Simulation summary

r2SCAN+rVV10 gives a C atom (in C2H6N; bonded to 3 H and N; one of 2 alike) of the adsorbed product of the step Hf(NMe2)4 → Hf(NMe2)3* + NMe2* on bare InAs (110) substrate (at a coverage of 0.64/nm²) (remark: the product may have lower forms) a shortest C–H bond length of 1.09 angstrom, a longest C–H bond of 1.11 angstrom, a d(C–N) of 1.44 angstrom and a height h above the top non-H atom of the adsorbate-free slab of 1.8 angstrom.

r2SCAN+rVV10 predicts that a C atom (bonded to 3 H and N; one of 4 alike) of intact adsorbed Mo(NtBu)2(NMe2)2 on am-Al2O3 with a surface OH concentration of 7.2 per nm² (at a coverage of 0.45/nm²) (remark: one small patch, and a learned potential made the glass; the surface is metastable, as it has a lower form; at best metastable, as a reacted form is lower; a bond of the surface opens) has a shortest C–H bond length of 1.09 angstrom, a longest C–H bond of 1.10 angstrom, a d(C–N) of 1.49 angstrom and a height h above the top non-H atom of the adsorbate-free slab of 1.1 angstrom.

r2SCAN+rVV10 gives a C atom (in C2H6N; bonded to 3 H and N; one of 2 alike) of the adsorbed product of the step Ti(NMe2)4 → Ti(NMe2)3* + NMe2* on W(110)-(2×1) with 0.5 ML of O in threefold hollow sites (at a coverage of 0.88/nm²) (remark: the product may have lower forms) a shortest C–H bond length of 1.09 angstrom, a longest C–H bond of 1.10 angstrom, a d(C–N) of 1.48 angstrom and a height h above the top non-H atom of the adsorbate-free slab of 1.7 angstrom.

r2SCAN+rVV10 predicts that a C atom (in C7H12HfNO; bonded to 3 H and N; one of 2 alike) of the adsorbed product of the step O-Hf(C5H5)(NMe2)2* + H2O → O-Hf(C5H5)(NMe2)(OH)* + HNMe2 (earlier: HfCp(NMe2)3 binds at O-H and loses NMe2 as HNMe2) on hydroxylated monoclinic ZrO2(001), with 7.5 bridging OH per nm² (coverage 0.93 per nm²) (remark: the product may have lower forms) has a shortest C–H bond length of 1.09 angstrom, a longest C–H bond of 1.10 angstrom, a d(C–N) of 1.45 angstrom and a height h above the top non-H atom of the adsorbate-free slab of 2.9 angstrom.

r2SCAN+rVV10 predicts that a C atom (in C8H13Pt; bonded to 3 H and C) of the adsorbed product of the step Pt(MeCp)Me3 → Pt(MeCp)Me2* + Me* on bare Rh(111) slab (at a coverage of 1.01/nm²) (remark: the product may have lower forms) has a shortest C–H bond length of 1.09 angstrom, a longest C–H bond of 1.10 angstrom, a bond distance R(C–C) of 1.48 angstrom and a height h above the top non-H atom of the adsorbate-free slab of 3.6 angstrom.

r2SCAN+rVV10 gives a C atom (in a molecule with no bond to the surface; bonded to 3 H and N; one of 2 alike) of intact adsorbed SiH3(NMe2) on α-cristobalite SiO2 (101) with silanol number α_OH = 4.9 nm⁻² (single silanols) (at a coverage of 0.61/nm²) a shortest C–H bond length of 1.09 angstrom, a longest C–H bond of 1.10 angstrom, a d(C–N) of 1.47 angstrom and a height h above the top non-H atom of the adsorbate-free slab of 1.7 angstrom.

r2SCAN+rVV10 gives a C atom (in C7H11NZr; bonded to 3 H and N; one of 2 alike) of the adsorbed product of the step O-H* + O-Zr(C5H5)(NMe2)2* → (O)2Zr(C5H5)(NMe2)* + HNMe2 (earlier: ZrCp(NMe2)3 binds at O-H and loses NMe2 as HNMe2) on hydroxylated monoclinic HfO2(-111), with 2.3 terminal OH and 2.3 bridging OH per nm² (coverage 0.76 per nm²) (remark: the product may have lower forms) a shortest C–H bond length of 1.09 angstrom, a longest C–H bond of 1.10 angstrom, a d(C–N) of 1.47 angstrom and a height h above the top non-H atom of the adsorbate-free slab of 1.4 angstrom.

r2SCAN+rVV10 gives a C atom (in C3H7Cl2Si; bonded to 2 H and 2 C) of reacted Si(nPr)Cl3 (split into C3H7Cl2Si (on Cu and O) and Cl (on Cu)) on bare Cu2O(111) (coverage 0.81 per nm²) (remark: another termination may be more stable; the surface is metastable, as it has a lower form; includes a rearrangement of the slab; other products may be lower) a shortest C–H bond length of 1.09 angstrom, a longest C–H bond of 1.10 angstrom, a shortest C-C bond distance of 1.52 angstrom, an upper end of the C–C bond-length range of 1.54 angstrom and a height h above the top non-H atom of the adsorbate-free slab of 2.5 angstrom.

r2SCAN+rVV10 predicts that a C atom (in C5H7O2; bonded to 3 H and C; one of 2 alike) of reacted acetylacetone (enol) (split into C5H7O2 (on Si) and H (on N)) on pristine (10-10) facet of β-phase Si3N4 (at a coverage of 0.76/nm²) (remark: other products may be lower) has a shortest C–H bond length of 1.09 angstrom, a longest C–H bond of 1.12 angstrom, a bond distance R(C–C) of 1.47 angstrom and a height h above the top non-H atom of the adsorbate-free slab of 2.9 angstrom.

r2SCAN+rVV10 predicts that a C atom (in CH3; bonded to 3 H, and to Si of the surface) of reacted Pt(MeCp)Me3 (split into C2H6Pt (on Ni and Si), C6H7 (on Ni and Si) and CH3 (on Si)) on pristine (010) facet of Pnma NiSi (smallest lattice constant b) (at a coverage of 0.89/nm²) (remark: the thin slab distorts; the surface is metastable, as it has a lower form; other products may be lower) has a shortest C–H bond length of 1.09 angstrom, a longest C–H bond of 1.10 angstrom, an adsorbate–substrate bond distance d(C–Si) of 1.90 angstrom and a height h above the top non-H atom of the adsorbate-free slab of 2.0 angstrom.

r2SCAN+rVV10 gives a C atom (in C2H6Al; bonded to 3 H and Al; one of 2 alike) of reacted AlMe3 (split into C2H6Al (on Si) and CH3 (on Si)) on bare Si(111), with adatoms and rest atoms (2×2) (coverage 0.65 per nm²) (remark: the real surface's full reconstruction is left out; other products may be lower) a shortest C–H bond length of 1.09 angstrom, a longest C–H bond of 1.10 angstrom, a d(C–Al) of 1.97 angstrom and a height h above the top non-H atom of the adsorbate-free slab of 2.1 angstrom.

r2SCAN+rVV10 gives a C atom (in C2H5; bonded to 2 H and C, and to Al of the surface) of reacted GaEt3 (split into C4H10Ga (on Al and N) and C2H5 (on Al)) on bare AlN (10-10) substrate (at a coverage of 1.08/nm²) (remark: other products may be lower) a shortest C–H bond length of 1.09 angstrom, a longest C–H bond of 1.10 angstrom, a bond distance R(C–C) of 1.53 angstrom, an adsorbate–substrate bond distance d(C–Al) of 1.98 angstrom and a height h above the top non-H atom of the adsorbate-free slab of 2.1 angstrom.

r2SCAN+rVV10 gives a C atom (in C6H17HfN2O; bonded to 3 H and N; one of 2 alike) of the adsorbed product of the step O-Hf(NEtMe)3* + H2O → O-Hf(NEtMe)2(OH)* + HNEtMe (earlier: Hf(NEtMe)4 binds at O-H and loses NEtMe as HNEtMe) on am-Ta2O5 with a surface OH concentration of 4.7 per nm² (at a coverage of 0.79/nm²) (remark: one small patch, and a learned potential made the glass; the surface is metastable, as it has a lower form; the product may have lower forms) a shortest C–H bond length of 1.09 angstrom, a longest C–H bond of 1.10 angstrom, a d(C–N) of 1.45 angstrom and a height h above the top non-H atom of the adsorbate-free slab of 1.6 angstrom.

r2SCAN+rVV10 predicts that a C atom (in C2H6N; bonded to 3 H and N; one of 2 alike) of reacted Sn(NMe2)4 (split into C6H18N3Sn (on Ge) and C2H6N (on Ge)) on p(2×2) asymmetric-dimer reconstruction of clean Ge(100) (at a coverage of 0.78/nm²) (remark: other products may be lower) has a shortest C–H bond length of 1.09 angstrom, a longest C–H bond of 1.10 angstrom, a d(C–N) of 1.45 angstrom and a height h above the top non-H atom of the adsorbate-free slab of 1.8 angstrom.

r2SCAN+rVV10 gives a C atom (bonded to 3 H and C) of intact adsorbed EtSH on bare Pt(111) slab (at a coverage of 0.94/nm²) a shortest C–H bond length of 1.09 angstrom, a longest C–H bond of 1.10 angstrom, a bond distance R(C–C) of 1.51 angstrom and a height h above the top non-H atom of the adsorbate-free slab of 3.4 angstrom.

r2SCAN+rVV10 predicts that a C atom (in C2H5; bonded to 2 H and C, and to Zn of the surface) of the adsorbed product of the step ZnEt2 → ZnEt* + Et* on clean (10-10) surface of wurtzite ZnO (at a coverage of 0.75/nm²) (remark: the product may have lower forms) has a shortest C–H bond length of 1.09 angstrom, a longest C–H bond of 1.10 angstrom, a bond distance R(C–C) of 1.53 angstrom, an adsorbate–substrate bond distance d(C–Zn) of 1.98 angstrom and a height h above the top non-H atom of the adsorbate-free slab of 2.1 angstrom.

r2SCAN+rVV10 gives a C atom (bonded to 3 H and C; one of 3 alike) of intact adsorbed AlEt3 on bare, distorted (100) surface of cubic TaN (at a coverage of 0.65/nm²) (remark: the thin slab distorts; the surface is metastable, as it has a lower form) a shortest C–H bond length of 1.09 angstrom, a longest C–H bond of 1.10 angstrom, a bond distance R(C–C) of 1.53 angstrom and a height h above the top non-H atom of the adsorbate-free slab of 2.5 angstrom.